First-principles data

Measurements on ZnS (F-43m) find a band gap of 3.54 eV (zincblende, 300 K, direct).
Task: estimate the GW (G0W0@PBE) result for sphalerite (zinc sulfide).
Answer: calculated energy band gap 3.13 eV